DFT results

PET-OMat-S (machine-learned potential) predicts that a (010)-oriented orthorhombic V$_{3}$Cr surface [Immm] (6.2 Å thick film) has a γ$_{surf}$ of 2.64 J/m^2. rMS-RPBEl predicts that tetragonal CaLaCo$_{4}$P$_{4}$ [P4/mmm] has a magnetic moment per atom of 0.27 μ_B/atom.